HSE06 predicts that a Zr atom occupying a Sc lattice site (8-fold site) in Sc5Te3 [P6_3/mcm, no. 193] (doped with 5% zirconium) has a N(E) within ~0.4 eV of EF of 0.620 states/eV per atom. r²SCAN gives Ga substituting for Ta in Ta2Co [I4/mcm] (1 in 16) a N(E) within ~0.4 eV of EF of 0.870 states/eV per atom. HISS gives Ti6C5F [C2/m, no. 12] a N(E) within ~0.4 eV of EF of 0.238 states/eV per atom. HSE06+D3(BJ) gives a Nb atom occupying a Ti lattice site in TiSe2 [C2/m, no. 12] (1/12 substitution) a N(E) within ~0.4 eV of EF of 0.235 states/eV per atom. PBEsol gives neutral Fe on the Pt site in NiPt2Fe9 [P4/mmm, no. 123] (supercell of 48 atoms) a N(E) within ~0.4 eV of EF of 1.206 states/eV per atom, a spin polarization near EF of -29.79 %, a total spin moment per cell of 100.8 μB and a max. atomic spin moment ms of 2.670 μB. r²SCAN+D3(BJ)-ATM predicts that neutral Ti on the Zn site in ZnRh9Ti2 [P4/mmm, no. 123] (supercell of 48 atoms) has a N(E) within ~0.4 eV of EF of 0.825 states/eV per atom. HSE06 predicts that neutral Sn on the Au site in SnAuZr6 [Pm-3, no. 200] (supercell of 32 atoms) has a N(E) within ~0.4 eV of EF of 0.684 states/eV per atom. optB86b-vdW predicts that GaNb2C MAX phase [P6_3/mmc, no. 194] has a N(E) within ~0.4 eV of EF of 0.409 states/eV per atom. LDA predicts that Zr substituting for Cu in TiCu2Al [Fm-3m] (1 in 16) has a N(E) within ~0.4 eV of EF of 0.570 states/eV per atom. r²SCAN+SOC gives In3Zn3Sc2 [Pmmm, no. 47] a N(E) within ~0.4 eV of EF of 0.441 states/eV per atom. TM predicts that Sb substituting for Te (4-fold site) in Cr4VTe8 [P-3m1] (1 in 16) has a N(E) within ~0.4 eV of EF of 0.470 states/eV per atom, a spin polarization near EF of 54.16 %, a total spin moment per cell of 25.02 μB and a max. atomic spin moment ms of 2.984 μB. PBEsol predicts that ordered Ge0.5Si3.5C [Cm, no. 8] has a N(E) within ~0.4 eV of EF of 0.120 states/eV per atom. SCAN+rVV10 gives Mg substituting for Ag in YAgAl [P3m1] (1 in 18) a N(E) within ~0.4 eV of EF of 0.533 states/eV per atom. HISS gives neutral interstitial La in BiLa4AsSe2 [P2/m, no. 10] (supercell of 32 atoms) a N(E) within ~0.4 eV of EF of 0.358 states/eV per atom. PBEsol+SOC gives MgIrCoAl [F-43m] a N(E) within ~0.4 eV of EF of 0.796 states/eV per atom. r²SCAN predicts that 1T-TaS2 has a N(E) within ~0.4 eV of EF of 0.477 states/eV per atom. PBEsol gives S substituting for F (2-fold site) in PdAgF4 [C2/c] (1 in 16) a N(E) within ~0.4 eV of EF of 0.377 states/eV per atom. PBEsol gives Cu substituting for Co in Co2NiAl5 [R-3m] (12.5% Cu) a N(E) within ~0.4 eV of EF of 0.818 states/eV per atom, a spin polarization near EF of -45.88 %, a total spin moment per cell of 11.16 μB and a max. atomic spin moment ms of 1.325 μB. PBEsol predicts that a Co atom occupying a Cr lattice site (site 1 of 2) in Cr2MnGeTe6 [R3, no. 146] (1/6 substitution) has a N(E) within ~0.4 eV of EF of 0.551 states/eV per atom, a spin polarization near EF of 7.68 %, a total spin moment per cell of 24.1 μB and a max. atomic spin moment ms of 3.347 μB. r²SCAN gives GaAg2Mg6 [P-3m1, no. 164] (remark: doubtful) a N(E) within ~0.4 eV of EF of 0.264 states/eV per atom. r²SCAN predicts that a N atom occupying an O lattice site (next to 5 Ba and 1 La) in LaBa4O5 [I4, no. 79] (1/15 substitution) has a N(E) within ~0.4 eV of EF of 0.182 states/eV per atom. PBEsol predicts that Al3Cu2Co2 [I4mm, no. 107] has a N(E) within ~0.4 eV of EF of 0.495 states/eV per atom, a spin polarization near EF of 2.80 % and a max. atomic spin moment ms of 0.248 μB. r²SCAN+SOC gives Zr substituting for Hf (site 1 of 2) in Hf4NbC5 [C2/m] (1 in 12) a N(E) within ~0.4 eV of EF of 0.199 states/eV per atom. r²SCAN gives a Cl atom occupying a P lattice site in FeHf4P [P4/mcc, no. 124] (1/4 substitution) a N(E) within ~0.4 eV of EF of 0.847 states/eV per atom.